DFT results

Formula & Theory & Remark & E_diss at 0 K [eV] \\
\hline
the gas-phase dissociation Zr(MeCp)(OMe)⁺ → Zr(OMe)⁺ + MeCp & ωB97M-V//ωB97X-D3(BJ) & not checked against measurements & 4.88 \\
HfH2⁺ formation from gaseous HfH3⁺ by neutral loss of H & ωB97M-V//ωB97X-D3(BJ) & not checked against measurements & 2.91 \\
anion dissociation (SnH3F⁻ → SnH3 + F⁻, gas phase) & ωB97M-V//ωB97X-D3(BJ) & not checked against measurements & 1.86 \\
gas-phase dissociation As(vinyl)2⁻ → As(vinyl)⁻ + C2H3 & ωB97M-V//ωB97X-D3(BJ) & not checked against measurements & 3.31 \\